As1 S2 Sc4 Si1 (P2/m), neutral missing As atom, supercell size: 32 atoms, reference: pure elements
functional: PBEsol
formation energy: 3.1 eV

famatinite-type InGa3N4, neutral missing N atom, supercell size: 32 atoms, reference: pure elements
functional: r2SCAN+rVV10+SOC
remark: doubtful: it includes the strain energy of another functional's geometry
formation energy: 3.3 eV

Au2 Bi1 Cu4 Sn5 (P3m1), neutral missing Cu atom (next to 3 Bi, 2 Cu and 3 Sn), supercell size: 36 atoms, reference: pure elements
functional: r2SCAN
formation energy: 0.1 eV

As2 Fe1 Zr1 (P4/nmm), neutral As-on-Fe antisite, supercell size: 32 atoms, reference: pure elements
functional: PBEsol
formation energy: 2.7 eV